Calculated properties

| compound | space group | case | theory | work function [eV] | experiment |
|---|---|---|---|---|---|
| ZrBi$_2$ (130) | Pnnm | - | r2SCAN | 4.14 | - |
| Sr$_3$AlGe$_2$ (100) | C2/m | - | r2SCAN | 2.21 | - |
| SrCaInN (021) | Cmcm | - | r2SCAN | 3.21 | - |
| TiMoRe$_2$ (311) | Fm$\bar{3}$m | - | r2SCAN+rVV10 | 4.03 | - |
| PuGa3 | P63/mmc | (10-10) surface | r2SCAN | 4.35 | - |
| Ca$_2$Au$_3$Ga$_5$ (101) | Ibam | - | r2SCAN | 4.00 | - |
| SrIr2O6 | Pnma | (001) surface | r2SCAN | 5.16 | - |
| face-centered cubic nickel (111) | - | no spin | r2SCAN+rVV10 | 5.32 | work function = 5.22 eV (fcc, single crystal, (111) face, thermionic emission) |
| Sb$_2$AsTe (10$\bar{1}$4) | R$\bar{3}$m | - | r2SCAN+rVV10 | 4.45 | - |
| Rh$_2$Ge$_3$ (10$\bar{1}$0) | P6$_3$/mmc | - | r2SCAN | 4.63 | - |
| antiperovskite Sr$_3$SnO (211) | Pm$\bar{3}$m | - | r2SCAN | 2.15 | - |
| ZrTaOs (211) | Imma | - | r2SCAN | 4.12 | - |
| YPdZn (112) | Pnma | - | r2SCAN+rVV10 | 3.76 | - |
| YSn$_2$ (021) | Cmcm | - | PBEsol | 4.29 | - |
| PdCu5Ga2 | P-4m2 | (113) surface | r2SCAN | 4.68 | - |
| Zr$_4$SiN$_2$ (023) | Cmcm | - | PBEsol | 3.46 | - |
| LiPd$_3$Si$_2$ (101) | P2$_1$/m | - | r2SCAN | 4.27 | - |
| Ti$_4$Nb$_3$Mo$_2$ (212) | P$\bar{1}$ | - | PBEsol | 4.57 | - |
| YZrRu2 | P4/mmm | (211) surface | r2SCAN | 3.35 | - |
| Ta$_6$Zn$_7$ (01$\bar{1}$2) | R$\bar{3}$m | - | r2SCAN | 4.29 | - |
| CoNi$_6$Al (112) | P4/mmm | - | r2SCAN | 4.90 | - |
| Ca$_5$Ni$_2$Sb (102) | I4/mcm | no spin | PBEsol | 2.98 | - |
| ThIr2O6 | P-31m | (10-11) surface | r2SCAN | 4.77 | - |
| Ti$_4$MoIr$_3$ (116) | I4/mmm | - | r2SCAN | 4.23 | - |
| Ta$_5$Nb$_2$W$_5$ (010) | C2/m | - | r2SCAN | 4.76 | - |
| Ta2N3 | Ia-3 | (111) surface | r2SCAN | 3.89 | - |
| zirconium digermanide (021) | Cmcm | - | r2SCAN | 4.67 | - |
| AuRuTe$_4$ (11$\bar{1}$) | P2/m | - | r2SCAN | 4.98 | - |
| MgAgZn (130) | Cmcm | - | r2SCAN | 4.01 | - |
| Sm2Ir2Cd | Immm | (112) surface | r2SCAN | 3.42 | - |
| distrontium iridium tetroxide (001) | I4/mmm | - | r2SCAN | 2.56 | - |
| Hf$_2$ReOs (111) | Fm$\bar{3}$m | - | r2SCAN | 4.03 | - |